First-principles data

Task: estimate the r2SCAN result for C2MgN2Zr3 (P-4m2).
Answer: formation energy -1.25 eV per atom

Task: estimate the r2SCAN result for Zr4Ta2Pd16Ga7 (P4/mmm).
Answer: bulk modulus 173 GPa

Task: estimate the r2SCAN+rVV10 result for BrCd4HOS3 (001) (P21/m).
Answer: semilocal ionisation energy 7.03 eV and semilocal electron affinity 5.32 eV

Task: estimate the r2SCAN result for N8Sc6W (Fm-3m).
Answer: net magnetic moment 0.00 μB per atom

Task: estimate the r2SCANh result for LaN8O24Sr15Ta7Tc (P1) (remark: the magnetic order is undecided).
Answer: net magnetic moment 0.05 μB per atom

Q: What does r2SCAN give for Cs2Pd9Pt6Te30 (P-31m)?
A: The bulk modulus is 48 GPa.

Q: What does r2SCAN+rVV10 give for CsCuLu2Se3Te (Cmcm)?
A: The net magnetic moment is 0.00 μB per atom.

Task: estimate the r2SCAN+rVV10 result for CuKPRb (Pnma).
Answer: shear modulus 9 GPa and Young's modulus 24 GPa

Task: estimate the r2SCAN result for Cd3Mg45N32 (0001) (R3).
Answer: surface energy 1.18 J/m²

Q: What does r2SCAN+U give for FeLiO7Sb2 (Pnna)?
A: The formation energy is -1.79 eV per atom.

Q: What does r2SCAN give for CsAlAs2SeS4 (P1) (temperature: 300, carriers: electrons, doping: 19)?
A: The longitudinal modulus, as AMSET was given it is 26 GPa.

Task: estimate the r2SCAN result for Al2O6SrTh (P4/nbm).
Answer: density 7.23 g/cm³, energy above competing phases 29 meV/atom and cohesive energy 6.75 eV/atom

Task: estimate the r2SCAN result for Bi3Br7Se (P3m1).
Answer: net magnetic moment 0.00 μB per atom

Task: estimate the r2SCAN result for Al3HO5 (P-1).
Answer: formation energy -2.92 eV per atom

Q: What does HSE06 give for Cu10MnS13Sb4Sr (Fmm2)?
A: The theoretical least direct gap is 1.90 eV, the density is 4.67 g/cm³ and the energy above competing phases is 32 meV/atom.

Task: estimate the r2SCAN result for In4Sr5 (Pnma) (remark: the magnetic order is undecided).
Answer: largest atomic moment 0.10 μB, magnetisation 0.01 T and size of the spin polarisation at Fermi level 22 %